DFT results

* wurtzite AlN, Si–vacancy complex (SiAl–VAl), charge +1, spin 3/2, about C1 symmetry, nucleus: Al with 4 N at 1.87 to 1.89 Å, 1.88 Å from the atom with the most spin: DFT-HSE06 (remark: the ground state is unsure) e²qQ/h of ²⁷Al -3.32 MHz, quadrupolar asymmetry parameter η_Q 0.78, atomic spin population (Voronoi partitioning) 0.001 electrons, local s-channel spin population (PAW-sphere projection) -0.003 electrons, atomic p spin population ρ_p (PAW sphere) -0.005 electrons, d-orbital spin population in the atom's PAW sphere 0.004 electrons